We ran DFT (r2SCAN) on BaMgP2O7 [P21/c] and found that its P–O nearest-neighbor distance is 1.50 Å, its Mg–O nearest-neighbor distance is 1.99 Å and its Ba–O nearest-neighbor distance is 2.71 Å.
When KAsO2 [Pbcm] is calculated with DFT (r2SCAN), the As–O nearest-neighbor distance is 1.69 Å and the K–O nearest-neighbor distance is 2.64 Å.
We ran DFT (r2SCAN) on K3NaMo2O8 [C2/c] and found that its Mo–O nearest-neighbor distance is 1.76 Å, its Na–O nearest-neighbor distance is 2.38 Å and its K–O nearest-neighbor distance is 2.57 Å.
We ran r2SCAN+U on Mn(SO4)F [C2/c] and found that its S–O nearest-neighbor distance is 1.46 Å, its Mn–O nearest-neighbor distance is 1.90 Å and its Mn–F nearest-neighbor distance is 1.93 Å.
We ran DFT (r2SCAN) on TlAlO2 [Fd-3m] and found that its Al–O nearest-neighbor distance is 1.73 Å and its Tl–O nearest-neighbor distance is 3.32 Å.
When LiInSi2O6 pyroxene is calculated with DFT (r2SCAN), the Si–O nearest-neighbor distance is 1.60 Å, the Li–O nearest-neighbor distance is 1.99 Å and the In–O nearest-neighbor distance is 2.09 Å.
We ran r2SCAN+rVV10 on AgCSO3F3 [R-3] and found that its C–F nearest-neighbor distance is 1.33 Å, its S–O nearest-neighbor distance is 1.46 Å and its Ag–O nearest-neighbor distance is 2.46 Å.
We ran DFT (r2SCAN) on Ho2Mo2C3 [C2/m] and found that its Mo–C nearest-neighbor distance is 2.05 Å and its Ho–C nearest-neighbor distance is 2.43 Å.
We ran DFT (r2SCAN) on SrGe6N8 [Imm2] and found that its Ge–N nearest-neighbor distance is 1.79 Å and its Sr–N nearest-neighbor distance is 2.66 Å.
We ran DFT (r2SCAN) on LaMg2TaN4 [Pmn21] and found that its Ta–N nearest-neighbor distance is 1.94 Å, its Mg–N nearest-neighbor distance is 2.08 Å and its La–N nearest-neighbor distance is 2.38 Å.
When rammelsbergite (NiAs2) [Pnnm] is calculated with DFT (r2SCAN), the Ni–As nearest-neighbor distance is 2.35 Å.
When BaY2O4 [Cmcm] is calculated with DFT (r2SCAN), the Y–O nearest-neighbor distance is 2.21 Å and the Ba–O nearest-neighbor distance is 2.60 Å.
We ran DFT (r2SCAN) on CsBe2F5 [P4_132] and found that its Be–F nearest-neighbor distance is 1.48 Å and its Cs–F nearest-neighbor distance is 3.25 Å.
When SrSb2F12 [P-1] is calculated with r2SCAN+rVV10, the Sb–F nearest-neighbor distance is 1.85 Å and the Sr–F nearest-neighbor distance is 2.61 Å.
We ran r2SCAN+rVV10 on Ta(NH3)3F5 [P2_1/c] and found that its N–H nearest-neighbor distance is 1.02 Å, its H–F nearest-neighbor distance is 1.86 Å and its Ta–F nearest-neighbor distance is 1.94 Å.
We ran DFT (r2SCAN) on Sc8N5 [R-3m] and found that its Sc–N nearest-neighbor distance is 2.16 Å.